alpha-Ga₂O₃, (0001)-oriented surface, 6.7-Å-thick slab | LDA | surface formation energy: 1.27 J/m2
NbCo2Ni in R-3m, (0001) surface, 18.5 Å film | vdW-DF2 (remark: doubtful: it includes the strain energy of another functional's geometry) | surface formation energy: 2.12 J/m2
orthorhombic Cs₂CaClI₃ in Immm, (010)-oriented surface, 15.1-Å-thick slab | PBEsol | surface formation energy: 0.13 J/m2
rhombohedral intermetallic La₄In₃ in R3̄, (112̄0)-oriented surface, 14.6-Å-thick slab | r²SCAN+SOC (remark: doubtful: it includes the strain energy of another functional's geometry) | surface formation energy: 0.77 J/m2
tetragonal intermetallic Nb₃Al₂ in P4/mbm, (100)-oriented surface, 13.9-Å-thick slab | r2SCAN | surface formation energy: 2.64 J/m2
CrN in P63/mmc, (11-20) surface, 6.6 Å film | PET-OMat-S (machine-learned potential) | surface formation energy: 2.31 J/m2
Ba2IrPdIn4 in Amm2, (110) surface, 9.8 Å film | rev-vdW-DF2 (remark: doubtful: it includes the strain energy of another functional's geometry) | surface formation energy: 0.95 J/m2
trigonal ordered Mg₀.₅Hg₀.₅Te in P3m1, (112̄0)-oriented surface, 6.9-Å-thick slab | SCAN (remark: doubtful: it includes the strain energy of another functional's geometry) | surface formation energy: 0.25 J/m2
monoclinic Zr₂VN₂ (zirconium vanadium nitride) in C2/m, (001)-oriented surface, 11.0-Å-thick slab | r2SCAN | surface formation energy: 2.36 J/m2
orthorhombic Cs₃AuGe₄ (cesium gold germanide) in Pmmn, (100)-oriented surface, 10.7-Å-thick slab | LDA (remark: doubtful: it includes the strain energy of another functional's geometry) | surface formation energy: 0.33 J/m2
trigonal intermetallic Pt₂NiAgAl₆ in P3m1, (112̄0)-oriented surface, 8.4-Å-thick slab | PET-OMat-S (machine-learned potential) | surface formation energy: 1.22 J/m2
PtSbAs in P21/c, (001) surface, 6.3 Å film | r2SCAN | surface formation energy: 0.82 J/m2
Y8Al in I4/mmm, (100) surface, 10.4 Å film | r2SCAN (remark: doubtful: it includes the strain energy of another functional's geometry) | surface formation energy: 1.06 J/m2
monoclinic Ni₃Te₂Se₄ in C2/m, (110)-oriented surface, 3.6-Å-thick slab | PBEsol | surface formation energy: 0.66 J/m2
orthorhombic CsNa₂H₃ (cesium sodium hydride) in Immm, (010)-oriented surface, 9.5-Å-thick slab | PBEsol | surface formation energy: 0.22 J/m2
orthorhombic ordered Sn₀.₅Si₀.₅O₂ in Cmmm, (010)-oriented surface, 6.4-Å-thick slab | PBEsol | surface formation energy: 1.07 J/m2
tetragonal FeAlGe (iron aluminum germanide) in P4/nmm, (001)-oriented surface, 5.5-Å-thick slab | HISS (remark: doubtful: it includes the strain energy of another functional's geometry) | surface formation energy: 1.57 J/m2
orthorhombic ordered Sc₀.₇₅In₀.₂₅N in Pmmn, (010)-oriented surface, 11.3-Å-thick slab | r2SCAN | surface formation energy: 1.22 J/m2
monoclinic PdAgO₂ (palladium silver oxide) in C2/m, (100)-oriented surface, 17.2-Å-thick slab | MS0 (remark: doubtful: it includes the strain energy of another functional's geometry) | surface formation energy: 1.01 J/m2
monoclinic CsNaMgO₂ (cesium sodium magnesium oxide) in C2/c, (001)-oriented surface, 9.7-Å-thick slab | PBEsol | surface formation energy: 0.67 J/m2
rhombohedral intermetallic RhCu₅ in R32, (101̄0)-oriented surface, 6.4-Å-thick slab | PBEsol | surface formation energy: 2.06 J/m2
orthorhombic CsPb₂Cl₅ (cesium lead chloride) in Immm, (100)-oriented surface, 6.5-Å-thick slab | r²SCAN+rVV10 | surface formation energy: 0.33 J/m2
tetragonal intermetallic Y₃NbRu₄ in P4/mmm, (110)-oriented surface, 11.6-Å-thick slab | PET-OMat-S (machine-learned potential) | surface formation energy: 1.50 J/m2
tetragonal intermetallic HfAg in P4/nmm, (001)-oriented surface, 6.5-Å-thick slab | PBEsol | surface formation energy: 3.00 J/m2
monoclinic BaCuSbSe₃ in P2₁/m, (010)-oriented surface, 8.2-Å-thick slab | r2SCAN | surface formation energy: 0.34 J/m2
orthorhombic BiAlO₃ (bismuth aluminum oxide) in Pcca, (001)-oriented surface, 14.7-Å-thick slab | MACE-MPA-0 (machine-learned potential) | surface formation energy: 1.33 J/m2
tetragonal intermetallic Zr₃Ir in I4̄2m, (100)-oriented surface, 13.3-Å-thick slab | HISS (remark: doubtful: it includes the strain energy of another functional's geometry) | surface formation energy: 2.10 J/m2
beta-MoNi₄, (101)-oriented surface, 6.0-Å-thick slab | r2SCAN | surface formation energy: 3.05 J/m2
tetragonal intermetallic Fe₃Co₂ in P4/mmm, (110)-oriented surface, 7.9-Å-thick slab | EAM (force field) | surface formation energy: 1.69 J/m2
tetragonal intermetallic Ba₄Sr₄Ca₅ in I4/m, (100)-oriented surface, 22.2-Å-thick slab | r2SCAN | surface formation energy: 0.37 J/m2
monoclinic intermetallic Ga₈Al₃ in C2/m, (100)-oriented surface, 12.8-Å-thick slab | PET-OMAD-S (machine-learned potential) | surface formation energy: 0.60 J/m2
trigonal intermetallic Mg₂Pd₄In₃ in P3̄m1, (112̄0)-oriented surface, 9.1-Å-thick slab | r2SCAN | surface formation energy: 0.92 J/m2